La<sub>3</sub>MgO (lanthanum magnesium oxide) in Pm-3m
functional: PBEsol
mean linear thermal expansion coefficient at 300 K (full QHA, PBEsol): 11.4 10⁻⁶/K
PBEsol share of the thermal expansion from γ > 0 modes offset by γ < 0 modes at 300 K: 0.0 %
absolute value of the temperature derivative of pressure at constant volume and 300 K, calculated with PBEsol: 1.95 MPa/K

perovskite AlSc<sub>3</sub>N
functional: PBEsol
mean linear thermal expansion coefficient at 300 K (full QHA, PBEsol): 8.2 10⁻⁶/K
magnitude ratio of negative to positive mode contributions to the CTE at 300 K (PBEsol): 0.0 %
mismatch of mean α<sub>L</sub>(300–1000 K) with 8 × 10⁻⁶ K⁻¹ (DFT-PBEsol): 1.2 10⁻⁶/K

ZrIrBi in F-43m
functional: PBEsol, fully quasi-harmonic
mean linear thermal expansion coefficient at 300 K (full QHA, PBEsol): 7.5 10⁻⁶/K

intermetallic LuYCo<sub>4</sub> in F-43m
functional: PBEsol
mean linear thermal expansion coefficient at 300 K (full QHA, PBEsol): 12.1 10⁻⁶/K
magnitude ratio of negative to positive mode contributions to the CTE at 300 K (PBEsol): 0.0 %

Zr<sub>5</sub>Sn<sub>3</sub>B (zirconium tin boride) in P6<sub>3</sub>/mcm
functional: PBEsol
mean linear thermal expansion coefficient at 300 K (full QHA, PBEsol): 8.1 10⁻⁶/K
magnitude ratio of negative to positive mode contributions to the CTE at 300 K (PBEsol): 0.0 %
mismatch of mean α<sub>L</sub>(300–1000 K) with 8 × 10⁻⁶ K⁻¹ (DFT-PBEsol): 0.2 10⁻⁶/K

Li<sub>4</sub>MgP<sub>2</sub> (lithium magnesium phosphide) in R3m
functional: PBEsol
mean linear thermal expansion coefficient at 300 K (full QHA, PBEsol): 27.3 10⁻⁶/K
magnitude ratio of negative to positive mode contributions to the CTE at 300 K (PBEsol): 0.0 %
0 K bulk modulus × (average linear CTE at 300 K)² from PBEsol: 27.6 J/(m³ K²)

intermetallic HoIn<sub>3</sub> in Pm-3m
functional: PBEsol
mean linear thermal expansion coefficient at 300 K (full QHA, PBEsol): 19.7 10⁻⁶/K
PBEsol share of the thermal expansion from γ > 0 modes offset by γ < 0 modes at 300 K: 0.0 %
adiabatic compression heating coefficient at 300 K calculated with PBEsol: 9.0 K/GPa

intermetallic NaTmPb<sub>2</sub> in P4/mmm
functional: PBEsol, fully quasi-harmonic
mean linear thermal expansion coefficient at 300 K (full QHA, PBEsol): 29.0 10⁻⁶/K

Nb2BN in Cmcm
functional: PBEsol, fully quasi-harmonic
mean linear thermal expansion coefficient at 300 K (full QHA, PBEsol): 5.9 10⁻⁶/K

CuZn in Pnma
functional: PBEsol, fully quasi-harmonic
mean linear thermal expansion coefficient at 300 K (full QHA, PBEsol): 19.6 10⁻⁶/K

Na3TmTl4 in Im-3m
functional: PBEsol
mean linear thermal expansion coefficient at 300 K (full QHA, PBEsol): 29.3 10⁻⁶/K
magnitude ratio of negative to positive mode contributions to the CTE at 300 K (PBEsol): 0.0 %
adiabatic compression heating coefficient at 300 K calculated with PBEsol: 13.9 K/GPa

intermetallic CaPbSn in R3m
functional: PBEsol
mean linear thermal expansion coefficient at 300 K (full QHA, PBEsol): 16.7 10⁻⁶/K
magnitude ratio of negative to positive mode contributions to the CTE at 300 K (PBEsol): 0.0 %
adiabatic compression heating coefficient at 300 K calculated with PBEsol: 10.8 K/GPa